| formula | space group | case | theory | remark | result |
|---|---|---|---|---|---|
| rock-salt ScS | Fm-3m | (110) surface, 3.6 Å film | r²SCAN | - | near-Fermi-level density of states (DOS, window half-width ≈ 0.2 eV) 0.917 states/eV per atom |
| Li-Ag-Sn compound Li2AgSn | #216 | (110) surface, 4.7 Å film | GGA-PBEsol | - | near-Fermi-level density of states (DOS, window half-width ≈ 0.2 eV) 0.415 states/eV per atom |
| hafnium vanadium oxide HfVO4 | #113 | (100) surface, 9.3 Å film | WC | doubtful | near-Fermi-level density of states (DOS, window half-width ≈ 0.2 eV) 0.189 states/eV per atom |
| CsCl-type MgRh | Pm-3m | (110) surface, 6.5 Å film | PW91 | - | near-Fermi-level density of states (DOS, window half-width ≈ 0.2 eV) 0.943 states/eV per atom |
| Rh-Co compound RhCo | #166 | (11-20) surface, 5.3 Å film | GGA-PBE | - | near-Fermi-level density of states (DOS, window half-width ≈ 0.2 eV) 1.244 states/eV per atom; spin polarization near the Fermi level -48.20 %; max. atomic spin moment ms 2.113 Bohr magnetons |
| B2 PdCu | #221 | - | r²SCAN | doubtful | near-Fermi-level density of states (DOS, window half-width ≈ 0.2 eV) 0.587 states/eV per atom |
| titanium palladium silicide TiPdSi2 | #31 | (010) surface, 11.8 Å film | GGA-PBE | - | near-Fermi-level density of states (DOS, window half-width ≈ 0.2 eV) 0.618 states/eV per atom |
| tungsten molybdenum nitride WMoN2 | #44 | (100) surface, 5.7 Å film | GGA-PBEsol | doubtful | near-Fermi-level density of states (DOS, window half-width ≈ 0.2 eV) 0.363 states/eV per atom |